amorphous SiO2 surface with 4.1 OH nm⁻², etch step (*O)3Si(OH) + HF(g) + MeOH(g) → (*O)3SiF + CH3OH(g) + H2O(g) (HF replacing OH, with MeOH as the proton's relay), at a site where one Si atom starts bonded to O at 1.59, O at 1.61, O at 1.64, O at 1.65 Å, 1.45 nm² cell by transition-state theory on ωB97M-V//r²SCAN+rVV10 with a CCSD(T) cluster correction (remark: r2SCAN+rVV10 missed its lab check on barriers; one patch of a glass that a learned potential made; one site of one small amorphous model; the products lie above the transition state; the surface is metastable, as it has a lower form) -> log10 of the rate constant of crossing the barrier in s⁻¹ (from the adsorbed state, 25 °C) -5.8, log10 of the rate constant of crossing the barrier in s⁻¹ (from the adsorbed state, 250 °C) 1.8, log10 of the rate constant of crossing the barrier in s⁻¹ (from the adsorbed state, 600 °C) 5.8